Calculated properties

crystal, system, functional, remark, result
aqueous protolytic equilibrium [Ti(C₆H₅O₂)(OH)(H₂O)₄]²⁺ ⇄ [Ti(C₆H₄O₂)(OH)(H₂O)₄]⁺ + H⁺, "ligand, in any protonation state: catecholate", PBE0-D3(BJ)/SMD//B3LYP-D4 with no outer waters and a literature proton hydration energy, the same calculation in ωB97M-V/SMD missed its lab check; the method's mean absolute error on like measurements is 4.1 log units, negative base-10 logarithm of the acid dissociation constant at 25 °C -2.1
acid dissociation [Pt(C₅H₇O₂)(H₂O)₂]⁺ ⇌ [Pt(C₅H₇O₂)(OH)(H₂O)] + H⁺ in water, "ligand, in any protonation state: acetylacetonate", DLPNO-CCSD(T)/CBS//B3LYP-D4 plus ωB97M-V/SMD solvation with no outer waters and a literature proton hydration energy, the same calculation in ωB97M-V/SMD missed its lab check; the method's mean absolute error on like measurements is 4.4 log units; a structure keeps a stray imaginary mode, negative base-10 logarithm of the acid dissociation constant at 25 °C 3.9
aqueous protolytic equilibrium [Co(C₅H₇O₂)(H₂O)₄]²⁺ ⇄ [Co(C₅H₇O₂)(OH)(H₂O)₃]⁺ + H⁺, "ligand, in any protonation state: acetylacetonate", PBE0-D3(BJ)/SMD//B3LYP-D4 with 12 explicit outer waters, the same calculation in ωB97M-V/SMD missed its lab check; the method's mean absolute error on like measurements is 2.2 log units, negative base-10 logarithm of the acid dissociation constant at 25 °C 6.1
acid ionization [Sc(C₆H₅O₇)(H₂O)₄](aq) ⇌ H⁺(aq) + [Sc(C₆H₅O₇)(OH)(H₂O)₃]⁻(aq), "ligand, in any protonation state: citrate", r2SCAN-D4/SMD//B3LYP-D4 with 12 explicit outer waters, the same calculation in ωB97M-V/SMD missed its lab check; the method's mean absolute error on like measurements is 2.6 log units, negative base-10 logarithm of the acid dissociation constant at 25 °C 6.8
the aqueous equilibrium [TaF2(OH)3(H2O)] ⇌ [TaOF2(OH)2(H2O)]⁻ + H⁺, -, DLPNO-CCSD(T)/CBS//B3LYP-D4 plus ωB97M-V/SMD solvation with no outer waters and a literature proton hydration energy, the same calculation in ωB97M-V/SMD missed its lab check; the method's mean absolute error on like measurements is 4.4 log units, negative base-10 logarithm of the acid dissociation constant at 25 °C 0.5
acid dissociation [Ce(C₂H₆O₇P₂)(H₂O)₇]²⁺ ⇌ [Ce(C₂H₆O₇P₂)(OH)(H₂O)₅]⁺ + H₂O + H⁺ in water, "ligand, in any protonation state: 1-hydroxyethane-1,1-diphosphonate", r2SCAN-D4/SMD//B3LYP-D4 with 12 explicit outer waters, the same calculation in ωB97M-V/SMD missed its lab check; the method's mean absolute error on like measurements is 2.6 log units, negative base-10 logarithm of the acid dissociation constant at 25 °C 2.6
aqueous protolytic equilibrium [Sc(H₂PO₄)(H₂O)₅]²⁺ ⇄ [Sc(HPO₄)(H₂O)₅]⁺ + H⁺, "ligand, in any protonation state: phosphate", ωB97M-V/SMD//B3LYP-D4 with 12 explicit outer waters plus a DLPNO-CCSD(T) correction found without them, the same calculation in ωB97M-V/SMD missed its lab check; the method's mean absolute error on like measurements is 1.9 log units, negative base-10 logarithm of the acid dissociation constant at 25 °C 1.2
aqueous-phase reaction Hg(SO₄)(H₂O)₅ → Hg(SO₄)(OH)(H₂O)₂⁻ + 2 H₂O + H⁺, "ligand, in any protonation state: sulfate", r2SCAN-D4/SMD//B3LYP-D4 with no outer waters and a literature proton hydration energy, the same calculation in ωB97M-V/SMD missed its lab check; the method's mean absolute error on like measurements is 4.0 log units, negative base-10 logarithm of the acid dissociation constant at 25 °C -1.4
equilibrium [Ca(C₃H₃O₄)(H₂O)₆]⁺ + H₂O ⇌ [Ca(C₃H₂O₄)(H₂O)₇] + H⁺ in aqueous solution, "ligand, in any protonation state: malonate", PBE0-D3(BJ)/SMD//B3LYP-D4 with no outer waters and a literature proton hydration energy, the same calculation in ωB97M-V/SMD missed its lab check; the method's mean absolute error on like measurements is 4.1 log units, negative base-10 logarithm of the acid dissociation constant at 25 °C 8.9
the aqueous equilibrium [Sn(C2H7O7P2)(H2O)4]⁺ ⇌ [Sn(C2H6O7P2)(H2O)3] + H2O + H⁺, "ligand, in any protonation state: 1-hydroxyethane-1,1-diphosphonate", LC-ωPBE-D3(BJ)/SMD//B3LYP-D4 with no outer waters and a literature proton hydration energy, the same calculation in ωB97M-V/SMD missed its lab check; the method's mean absolute error on like measurements is 4.1 log units, negative base-10 logarithm of the acid dissociation constant at 25 °C -4.3
aqueous protolytic equilibrium [Bi(C₂HO₄)(H₂O)₆]²⁺ ⇄ [Bi(C₂O₄)(H₂O)₆]⁺ + H⁺, "ligand, in any protonation state: oxalate", ωB97M-V/SMD//B3LYP-D4 with no outer waters and a literature proton hydration energy, this method missed its lab check; the method's mean absolute error on like measurements is 4.1 log units, negative base-10 logarithm of the acid dissociation constant at 25 °C -5.9; standard molar Gibbs energy of reaction at 25 °C -33.9 kJ mol⁻¹
ionization of the monoanion [TeO(C₆H₄O₂)(OH)₃]⁻ to the dianion [TeO₂(C₆H₄O₂)(OH)₂]²⁻ and H⁺ in aqueous media, "ligand, in any protonation state: catecholate", PBE0-D3(BJ)/SMD//B3LYP-D4 with no outer waters and a literature proton hydration energy, the same calculation in ωB97M-V/SMD missed its lab check; the method's mean absolute error on like measurements is 4.1 log units, negative base-10 logarithm of the acid dissociation constant at 25 °C 14.3